Simulation summary

According to r2SCAN+rVV10, the reaction SiH3(NiPr2) → SiH3* + NiPr2* (dissociative adsorption) on bare monoclinic HfO2(-111) (1.31 nm² cell) (remark: so low a frequency is only rough) has a lower bound on the imaginary frequency of the transition state of 45 cm-1.
At the r2SCAN+rVV10 level, the etch step (*O)SiF3 + ClF3(g) → *OClF2 + SiF4(g) (ClF3 breaking the last Si-O back bond; once the site has reacted with 2 HF) on hydroxylated (101) face of α-cristobalite (SiO2) bearing 4.9 Q³ silanols per nm² (simulation box with 1.63 nm² in-plane area) (remark: the saddle covers only a later part of the step; so low a frequency is only rough) shows a lower bound on the imaginary frequency of the transition state of 30 cm-1.
According to r2SCAN+rVV10, the etch step HCl(g) → Cl (on 1 W) + H (on 1 O) (HCl splitting its H-Cl bond, starting over W and O) on adsorbate-free m-WO3(001) (periodic surface cell, 1.08 nm² in area) has a lower bound on the imaginary frequency of the transition state of 254 cm-1.
At the r2SCAN+rVV10 level, the etch step (*Si)2(*SiCl)SiCl + CF3(g) → (*Si)2SiCl(CF3) + *SiCl• (CF3• breaking the Si-Si dimer bond) on Si(100)-(2×1), with one Cl on each dimer atom (1.18 nm² cell) (remark: so low a frequency is only rough) shows a lower bound on the imaginary frequency of the transition state of 193 cm-1.